r2SCAN gives hexagonal ZnAuLa (space group P6₃/mmc) a formation energy of -0.72 eV per atom.
r²SCAN+U gives tetragonal CrSbO₄ (chromium antimonate) (space group I4̄m2) a largest spin moment within a sphere of 2.45 μB.
r2SCAN gives tetragonal Ti₂Sc₂CSb₂ (space group I4/mmm) a bulk modulus of 94 GPa.
r²SCAN+rVV10 predicts that Er2PoS2 (space group Immm) has a nearest neighbours (Er–S) of 2.68 Å and a nearest neighbours (Er–Po) of 3.09 Å.
r2SCAN predicts that scheelite-type zirconium silicate has a mean Bader basin volume (Zr) of 9.6 Å³, a mean Bader basin volume (Si) of 2.8 Å³ and a mean Bader basin volume (O) of 11.7 Å³.
r2SCAN gives tetragonal ZnBaAsF (space group P4/nmm) an elastic constant (C11) of 112 GPa, an elastic constant (C12) of 25.6 GPa, an elastic constant (C13) of 37.8 GPa, an elastic constant (C33) of 75.7 GPa, an elastic constant (C44) of 34.2 GPa and an elastic constant (C66) of 25.4 GPa.
r²SCAN+rVV10 predicts that monoclinic LaBaCl₅ (space group C2/c) has a hole mass (at 7° from a) of 0.99 m_e, a hole mass (at 7° from the normal to the ab plane) of 1.9 m_e and a hole mass (along b) of 5.0 m_e.
r²SCAN+rVV10 predicts that monoclinic SiSe₂ (silicon diselenide) (space group P2₁/c) has an elastic constant (C46) of 2.4 GPa.
r2SCAN gives cubic Rh₇Ti (space group Fm3̄m) a volume of 13.8 Å³ per atom.
r2SCAN gives orthorhombic Al₆Fe₆Zr (space group Immm) an elastic constant (C44) of 60.6 GPa, an elastic constant (C55) of 110 GPa and an elastic constant (C66) of 69.2 GPa.
r2SCAN predicts that orthorhombic InLa₃S₆ (space group P2₁2₁2) has an electron mass (along c) of 0.44 m_e, an electron mass (along a) of 0.70 m_e and an electron mass (along b) of 1.5 m_e.
r2SCAN predicts that orthorhombic ZnTaTi (space group Cmme) has a plasma frequency of 4.56 eV, a rms Fermi velocity of 3.96 ×10⁵ m/s, a resistivity times mean free path of 10.4 ×10⁻¹⁶ Ω m², a lowest plasma frequency of 3.37 eV, a highest plasma frequency of 5.47 eV and a resistivity times mean free path along best axis of 7.02 ×10⁻¹⁶ Ω m².
r²SCAN+rVV10 predicts that triclinic SbPS₄ (antimony thiophosphate) (space group P1̄) has an electron effective mass of 2.10 electron masses.
r2SCAN gives monoclinic GaBi₂O₅ (space group C2/c) a states at the Fermi level per eV per atom of its element (Bi 6s) of 0.079, a states at the Fermi level per eV per atom of its element (Bi 6p) of 0.012, a states at the Fermi level per eV per atom of its element (Ga 4s) of 0.004, a states at the Fermi level per eV per atom of its element (Ga 4p) of 0.011 and a states at the Fermi level per eV per atom of its element (O 2p) of 0.088.
r2SCAN gives hexagonal Zn₅Rh (space group P6̄2m) an electrons per atom (filled shells, Rh 4d) of 8.9, a band centre from the Fermi level (filled shells, Rh 4d) of -2.34 eV, an electrons per atom (filled shells, Zn 3d) of 10 and a band centre from the Fermi level (filled shells, Zn 3d) of -7.71 eV.
r2SCAN predicts that rhombohedral SnIn₃Na₃S₈ (space group R3̄m) has an energy above hull of 0.0 meV/atom, a cohesive energy of 3.48 eV/atom, a density of 3.92 g/cm³ and a formation energy with spin-orbit coupling of -0.991 eV/atom.